Simulation summary

| Crystal | Case | Method | Remark | Energy relative to the polar orthorhombic Pca2_1 phase [meV per formula unit] |
|---|---|---|---|---|
| antipolar o-HfO₂ (Pbca) with 3.12% Sr cation substitution compensated by 1.56% vacancies on the O sublattice | fully relaxed Hf₃₁SrO₆₃ supercell, one special quasi-random structure | LDA | not checked against measurements | -17.1 |
| Mg-doped tetragonal (P42/nmc) Hf₀.₅Zr₀.₅O₂ with Mg on 9.38% of cation sites and compensating vacancies on 4.69% of O sites | fully relaxed Zr₁₅Hf₁₄Mg₃O₆₁ supercell, one special quasi-random structure | HSE06 on r²SCAN+rVV10 geometries | the same calculation in r2SCAN+rVV10 missed its lab check | -11.0 |
| non-polar orthorhombic (Pbcn) HfO2 with Al on 6.25% of the cation sites, Si on 3.12% of the cation sites and compensating vacancies on 1.56% of the O sites | stress-free, one quasi-random Hf29Al2SiO63 cell | HSE06 on r²SCAN+rVV10 geometries | not checked against measurements | 3.1 |
| tin-doped monoclinic Hf₀.₅Zr₀.₅O₂, S.G. P21/c, 6.25% cation-site doping, 3.12% of O sites vacant and uncompensated | fully relaxed Hf₁₅Zr₁₅Sn₂O₆₂ supercell, one special quasi-random structure | HSE06 on r²SCAN+rVV10 geometries | not checked against measurements | -41.8 |
| antipolar Pbca HfO₂ co-doped with 6.25% Al and 6.25% Sc on the cation sublattice and charge-compensated by 3.12% vacancies on the O sublattice | fully relaxed Hf₂₈Al₂Sc₂O₆₂ supercell, one special quasi-random structure | HSE06 on r²SCAN+rVV10 geometries | not checked against measurements | 1.5 |
| HfO₂ in the monoclinic P21/c phase, Al substituting on 3.12% of cation sites and F on 1.56% of anion sites | fully relaxed Hf₃₁AlO₆₃F supercell, one special quasi-random structure | PBEsol | not checked against measurements | -60.0 |
| monoclinic (P21/c) Hf0.5Zr0.5O2 with Lu on 3.12% of the cation sites and Ta on 3.12% of the cation sites | stress-free, one quasi-random Hf15Zr15LuTaO64 cell | PBEsol | not checked against measurements | -54.7 |
| lanthanum and silicon co-doped monoclinic ZrO₂ (P21/c) on 6.25% and 3.12% of cation sites respectively, with 1.56% of O sites vacant for charge compensation | fully relaxed Zr₂₉La₂SiO₆₃ supercell, one special quasi-random structure | r²SCAN+rVV10 | not checked against measurements; the monoclinic phase is strongly distorted | -14.8 |
| Ti-doped monoclinic HfO₂ (P21/c) with 12.5% of cation sites substituted | fully relaxed Hf₂₈Ti₄O₆₄ supercell, one special quasi-random structure | r²SCAN | not checked against measurements | -67.5 |
| tetragonal (P42/nmc) Hf0.5Zr0.5O2 with N on 9.38% of the anion sites and compensating vacancies on 4.69% of the O sites | stress-free, one quasi-random Hf16Zr16O55N6 cell | r²SCAN | the same calculation in r2SCAN+rVV10 missed its lab check; a more distorted form of the stress-free polar phase is lower | -44.0 |
| orthorhombic HfO₂ (Pbcn, nonpolar) with cation substitution levels of 6.25% Al and 3.12% Ce and a compensating O-site vacancy fraction of 1.56% | fully relaxed Hf₂₉Al₂CeO₆₃ supercell, one special quasi-random structure | HSE06 on r²SCAN+rVV10 geometries | not checked against measurements | -3.0 |
| monoclinic (P21/c) Hf0.5Zr0.5O2 with Sc on 6.25% of the cation sites and Ta on 6.25% of the cation sites | stress-free, one quasi-random Hf14Zr14Sc2Ta2O64 cell | HSE06 on r²SCAN+rVV10 geometries | not checked against measurements | -66.1 |
| tetragonal Hf₀.₅Zr₀.₅O₂:Te (P42/nmc, Te at 12.5% of cations) | fully relaxed Hf₁₄Zr₁₄Te₄O₆₄ supercell, one special quasi-random structure | r²SCAN | the same calculation in r2SCAN+rVV10 missed its lab check; the tetragonal cell is distorted, and is tetragonal only on average | 53.8 |
| lead-doped o-HfO₂ (Pbcn), dopant content 6.25% of cation sites, compensating oxygen-vacancy content 3.12% of oxygen sites | fully relaxed Hf₃₀Pb₂O₆₂ supercell, one special quasi-random structure | r²SCAN+rVV10 | not checked against measurements | 76.1 |
| orthorhombic HfO₂ (Pbcn, nonpolar) with cation substitution levels of 3.12% La and 3.12% Gd and a compensating O-site vacancy fraction of 1.56% | fully relaxed Hf₃₀LaGdO₆₃ supercell, one special quasi-random structure | r²SCAN | not checked against measurements | 36.3 |
| tetragonal (P42/nmc) ZrO2 with Dy on 6.25% of the cation sites and compensating vacancies on 1.56% of the O sites | stress-free, one quasi-random Zr30Dy2O63 cell | r²SCAN | the same calculation in r2SCAN+rVV10 missed its lab check | 3.6 |